Calculated properties

zinc pertechnetate (space group P3̄m1) was studied in r2SCAN+rVV10, where its hole mass (in the ab plane) equals 3.1 m_e and its hole mass (along c) equals 3.5 m_e.
the iridium silicide IrSi₂ (space group Fm3̄m) was studied in r2SCAN, where its colour CIELAB (L*) equals 81, its colour CIELAB (a*) equals 3, its colour CIELAB (b*) equals 32 and its colour CIELAB (C*) equals 32.
iridium pentafluoride (space group C2/c) was studied in r2SCAN+rVV10, where its sizes of spin moments (with spin-orbit coupling, Ir) equals 0.72 μB.
Within r2SCAN, As4 Ge1 S8 (space group F4̄3m) (remark: elastically unstable) is found to have a density of 3.53 g/cm³.